DFT results

Within r²SCANh, Ba₂Bi₂O₅ (barium bismuth oxide) [P2₁/c] is found to have a calculated band gap of 2.91 eV.
Within DFT-PBEsol, cubic Laves phase erbium dialuminide (biaxially strained by +0.8% in the (001) plane) is found to have a volume of 19.9 Å³/atom.
Within DFT-PBEsol, Pd₈In₂SnPbSb₄ [Cmmm] is found to have a lowest optical phonon at the zone centre (negative if imaginary) of -107.2 cm⁻¹.
Mn₃Rh intermetallic [P-4m2] was studied in DFT-PBEsol, where its volume equals 11.8 Å³/atom.
Within DFT-PBEsol, SrScAgTe3 [Cmcm] is found to have an elastic Debye temperature of 199.1 K.
Bi₂MnAlO₆ (bismuth manganese aluminum oxide) [P4/mmm] was studied in DFT-r2SCAN, where its density equals 8.871 g/cm³, its mean distance to the nearest neighbour equals 2.046 Å, its lattice constant a equals 5.411 Å, its lattice constant c equals 3.810 Å and its mean distance from the Mn site to its 6 nearest neighbours equals 1.940 Å.
Within r²SCAN+D3(BJ), VAl₂ intermetallic [I4/mmm] (remark: not the ground state) is found to have a magnetic moment of 0.32 μB/atom.
Within MS-PBEl, Zn₄N (zinc nitride) [Pm-3m] is found to have a volume of 14.3 Å³/atom.
Within DFT-r2SCAN, Zr₈C₄S [P-4m2] is found to have a volume of 17.0 Å³/atom.
Within DFT-HSE06, Zr₂CrMnCo₂ intermetallic [Cmcm] (biaxially strained by +3% in the (100) plane) (remark: doubtful: it relaxed to a cell whose proportions differ from the given one's by over 8%) is found to have a calculated band gap of 0.00 eV.
Fe3GaCd2 [P4/mmm] was studied in SevenNet-l3i5 (machine-learned potential), where its formation energy equals 0.18 eV/atom.
Within DFT (LDA), Rb₂TcF₆ (rubidium technetium fluoride) [P-3m1] (remark: doubtful: the average over energy may be far from the value at the Fermi level itself, and can even change the other way) is found to have a density of states within about 0.2 eV of the Fermi level of 1.769 states/eV per atom.
Within WC, LaTlS₂ (lanthanum thallium sulfide) [R-3m] is found to have a calculated smallest direct gap of 2.462 eV.
Within DFT-HSE06, Pb2ZnMoO6 [I4/m] is found to have a calculated band gap of 2.51 eV.
Within DFT-PBEsol, Al2InAs3 [Cmc21] (+1.5% uniaxial strain along [001]) is found to have a calculated smallest direct gap of 1.000 eV.
Within MACE-MPA-0+D3(BJ) (machine-learned potential), Hf2Zr2S7Se [P3m1] (-1% uniaxial strain along [0001]) is found to have an energy relative to the unstrained cell of 0.331 meV/atom and a uniaxial stress, positive in tension of -0.496 GPa.